Computed values

Compound  Space group  Case  Method  Remark  Formation energy [eV per atom]
ThNCl  P4/nmm  -  r2SCAN+SOC  -  -2.44
K2PtSSe  Pmmm  1/1 superlattice  DFT-LDA  -  -0.99
Zr2CN  P4/nmm  -  MACE-MPA-0 (machine-learned potential)  -  -1.35
AgCuSn  I4/mmm  -  LAK  doubtful: it includes the strain energy of another functional's geometry  0.20
BiNaSeTe  P3m1  2/2 superlattice  PET-MAD-S 1.6+D3(BJ) (machine-learned potential)  -  -0.55
BaO6SrZr2  P4/mmm  -  MACE-MPA-0 (machine-learned potential)  -  -3.37
ZnCdC2O6  R32  2 + 2 superlattice  MACE-MPA-0 (machine-learned potential)  -  -1.55
CdZnS2  P3m1  -  DFT (PBEsol)  -  -0.70
Cl4Ti  P2/c  -  MACE-MPA-0+D3(BJ) (machine-learned potential)  -  -1.76
Ruddlesden–Popper Li2O7SrTa2  I4/mmm  -  MS2  doubtful: it includes the strain energy of another functional's geometry  -2.80
Co2CuMgN  P4/mmm  2/2 superlattice  rSCAN  doubtful: it includes the strain energy of another functional's geometry  0.15
ZrTiSi2  P21/m  -  DFT (PBE)  doubtful: it includes the strain energy of another functional's geometry  -0.84